DFT results

Crystal  Symmetry  System  Functional  IP [eV]
RbNaCdO2  C2/c  (001) surface, 7.2 Å film  r²SCAN  3.84
rhombohedral HLaO(11-20) slab  R-3m  10.0 Å film  optB86b-vdW  4.13
monoclinic O3RuTi(010) slab  P2_1/m  11.0 Å film  PBEsol+U  3.84
ordered Cd0.5Hg0.5Te  -  ultrathin sheet  AM05  5.28